| compound | symmetry | system | method | remark | result |
|---|---|---|---|---|---|
| Cs3AuGe4 | Pmmn | (100) surface, 10.7 Å film | r2SCAN+D3(BJ) | - | ionization energy 2.45 eV |
| PtSSe | C2/m | 2D slab, 3 monolayers | LDA | - | electron affinity χ 4.95 eV |
| PdAsS | P213 | (001) facet, film thickness 5.9 Å | r2SCAN+SOC | doubtful: it includes the strain energy of another functional's geometry | surface energy per unit area 0.55 J/m2 |
| Na4NpO5 | I4/m | - | PBEsol+SOC | doubtful: the moment doesn't fit the electron count, so bands are partly filled on this k-mesh | max. atomic spin moment m_s 0.967 Bohr magnetons; maximum magnitude of the site-projected orbital moment 0.620 Bohr magnetons |
| BaSrMnO4 | I4mm | Pb_Sr, 1 in every 4 substituted | HSE | - | substitutional energy 4.17 eV |
| ordered BiSbSe1.5Te1.5 | - | neutral Bi_Te (3-fold site) in a sheet, pure-element reservoirs, 20-atom supercell | HSE | doubtful: the cells may differ in a second way, such as a distortion that only some of them made, so their differences needn't come from the stated change | ΔE_f 1.01 eV |
| CaYRh4Sn2 | P-6m2 | (11-20) facet, film thickness 4.4 Å | r²SCAN | - | work function φ 3.71 eV |
| Ti5Sb3 | - | (101) film, about 7 Å thick, with Hf for the outermost Ti | LDA | - | work function φ 3.74 eV |
| ordered GeSe0.25Te0.75 | Pm | - | HSE | - | theoretical largest gap near E_F 0.660 eV; theoretical occupied-unoccupied gap 0.660 eV |
| Si6C | R3m | Al_C (site 1 of 2), 1 in every 8 substituted | HSE | - | DOS within ~0.4 eV of E_F 0.103 states/eV per atom |
| ZrSc3Co8Al4 | Pm-3m | - | HSE12s | - | theoretical electronic band gap 0.00 eV |
| BaFe2Al9 | P6/mmm | - | optB86b-vdW+SOC | - | DOS within ~0.4 eV of E_F 0.594 states/eV per atom |
| Zr3PtCu2Al3 | P31m | neutral V_Zr, pure-element reservoirs, 27-atom supercell | HSE | doubtful: it includes the strain energy of another functional's geometry | ΔE_f 4.05 eV |
| Ba5Sb4 | P21/c | Pb_Sb (7-fold site), 1 in every 16 substituted | PBEsol+D3(BJ) | doubtful: it includes the strain energy of another functional's geometry | substitutional energy 1.86 eV |
| Co2AgSn4 | R-3m | (10-11) facet, film thickness 3.6 Å | LDA | - | work function φ 4.35 eV |
| Ca3Pt6PdB2 | C2/m | - | GGA-PBEsol | - | DOS within ~0.4 eV of E_F 0.267 states/eV per atom |